We ran r2SCAN meta-GGA on the (100) surface plane of CoIrGeSi in P2₁ (9.3 Å film) and found that its work function φ is 4.63 eV.
When 4H-silicon carbide (under -1.6% of biaxial strain in the (0001) plane) is calculated with DFT (PBEsol), the calculated widest band gap in the vicinity of the Fermi level is 1.974 eV and the calculated gap between the highest occupied and lowest unoccupied levels is 1.974 eV. Measurements on unstrained SiC (4H, P63mc) find a band gap of 3.1 eV (298 K).
When neutral antisite cobalt on the hafnium sublattice (CoHf) in Co₂Hf in Fd3̄m (24-atom cell) is calculated with DFT (PBEsol), the electronic DOS in a window of about ±0.4 eV centered on the Fermi energy is 1.272 states/eV per atom.
We ran rev-vdW-DF2 on sulfur replacing selenium (SSe) (next to 3 Nb) in MoNbSe₄ in P6̄m2 (1 in 16) and found that its cell parameter a is 3.379 Å, its length of lattice vector c is 12.62 Å, its mean dopant–neighbour distance over the 3 closest atoms is 2.453 Å and its relative change in mean atomic volume is -0.750 %.
When Sn₄Pb in I4̄m2 is calculated with PET-MAD-S 1.6 (machine-learned potential), the VRH shear modulus G is 16.24 GPa, the Young's modulus (Voigt–Reuss–Hill average) is 42.46 GPa, the elastic constant C11 is 62.53 GPa, the elastic constant C12 is 18.64 GPa, the elastic constant C13 is 29.59 GPa and the elastic constant C33 is 49.76 GPa.
When the (101̄0) surface plane of diiron silicide in P3̄m1 (13.5 Å film) is calculated with DFT (PBEsol), the work function φ is 4.70 eV.
We ran DFT (PBE) on the (010) surface of Sb2STe2 in C2/m (8.3 Å film) (remark: doubtful: the cells may differ in a second way, such as a distortion that only some of them made, so their differences needn't come from the stated change) and found that its separation of the film's two opposite outermost atomic planes is 9.377 Å.
We ran DFT (PBEsol) on neutral interstitial hydrogen (Hᵢ) in α-molybdenum disilicide in I4/mmm (27-atom cell, Si-rich) and found that its E_f is 1.20 eV.